We ran r2SCAN+rVV10 on the etch step (*O)3Si(OH) + HF(g) + H2O(g) → (*O)2SiF(OH) + *OH + H2O(g) (HF breaking the Si-O back bond, with H2O as the proton's relay) on non-crystalline SiO2 with free OH at an areal density of 1.4 nm⁻² (at the silicon atom originally bound to oxygen at 1.62, 1.64, 1.64 and 1.66 Å, with the 1.66 Å bond being cleaved, 1.45 nm² slab model) (remark: one patch of a glass that a learned potential made; one site of one small amorphous model; the surface is metastable, as it has a lower form) and found that its zero-point contribution to the pre-reaction co-adsorption energy of the two molecules is 0.21 eV and its zero-point correction ΔE_ZPE to the energy of reaction from isolated reactants to isolated products is 0.13 eV.